Calculated properties

cubic diindium trioxide, substitutional Na impurity at the In site, indium site of C2 point symmetry, charge q = -2, scattering from mobile carriers omitted, [defect] = 1 × 10²⁶ m⁻³ by r²SCAN + T-matrix and Boltzmann transport (remark: this method missed its lab check on dopants that give free carriers; the defect's scattering is probably a little low; the change in the bonds probably reaches beyond the atoms calculated) -> ⟨τph-def⁻¹⟩ at 0.5 THz 0.026 ns⁻¹, ⟨τph-def⁻¹⟩ at 1 THz 0.38 ns⁻¹, ⟨τph-def⁻¹⟩ at 1.5 THz 1.8 ns⁻¹, ⟨τph-def⁻¹⟩ at 2 THz 5.5 ns⁻¹, ⟨τph-def⁻¹⟩ at 3 THz 25 ns⁻¹, ⟨τph-def⁻¹⟩ at 4 THz 60 ns⁻¹